rhombohedral lanthanum aluminate, Hf_Al-N_O complex, global-minimum configuration found for each charge state; HSE06 (remark: rough, as the host's stress is far from linear; not checked against measurements); pressure coefficient of the transition level's height above the valence band (+2/0) -3 meV/GPa; pressure coefficient of the transition level's depth below the conduction band (+2/0) -6 meV/GPa